DFT results

According to r2SCAN+rVV10, a Ru atom (bonded to 4 O) of intact adsorbed RuO4 on chlorine-passivated Si(100)-2×1 surface with a single Cl on every dimer atom (coverage = 0.85/nm2) (remark: at best metastable, as a reacted form is lower; a bond of the surface opens) has a minimum Ru–O bond length of 1.67 Å, a Ru-O bond length (max) of 1.91 Å and a vertical position with respect to the top non-H surface atom prior to adsorption of 1.5 Å.
According to a mean-field microkinetic model on rev-vdW-DF2 (worse than guessing on published processes), the Ru(acac)2(CO)2/O2 thermal ALD process for Ru on Ru(10-15) (doses: 10 Pa for 2 s then 100 Pa for 10 s, with 5 s purges, acac: acetylacetonate) (remark: this model missed its lab check; every site acts as a step edge in the model; the precursor already loosens a ligand as it lands; the model has no sink for the precursor's carbon, so any that stays limits growth; saturation is unsure, as dense layers rebuild the surface; self-limited growth) has a net Ru GPC at 200 °C of 1.9 atoms/nm², a net Ru GPC at 300 °C of 3.9 atoms/nm² and a net Ru GPC at 400 °C of 3.9 atoms/nm².
According to HSE06 on r2SCAN geometries, a Ga atom (neighbours O at 1.81, 1.84 and 1.87 Å; nearest metal Ga at 2.87 Å; 1.84 Å from the defect) with the most spin in its sphere at an O vacancy (charge +1; the missing O was bonded to 1 In, 2 Ga and 1 Zn; nearest metals Ga at 1.8 Å, Zn at 2.1 Å, In at 2.3 Å, Ga at 2.3 Å and Ga at 3.4 Å) in am-InGaZnO4 (remark: not checked against measurements; a learned potential made the glass; it may ionize in a larger cell; this method's Ga and In couplings were 30 to 70% too small in two measured radicals; the isotropic part lacks core polarization; this form is never the stable one in HSE06) has a Ga-69 isotropic HFCC of 1647 MHz, a gallium-69 principal hyperfine value of least magnitude of 1590 MHz, an intermediate-magnitude ⁶⁹Ga A-tensor principal component of 1593 MHz and a gallium-69 principal hyperfine parameter A of largest magnitude of 1760 MHz.
According to PBEsol ΔSCF on r2SCAN+rVV10 geometries, a Hf atom (bonded to 4 Br, and to 2 O of the surface) of intact adsorbed HfBr4 on α-cristobalite SiO2(101) surface with 4.9 single silanol groups per nm² (coverage = 0.61/nm2) (remark: its lab check passed, but had no case like this; its calibration, in a metal, may not carry over; less sure for a transition metal in a compound) has a Hf 4f7/2 core-level binding energy (CLBE, from the surface's pre-adsorption vacuum level, aligned to one measured peak) of 22.68 eV.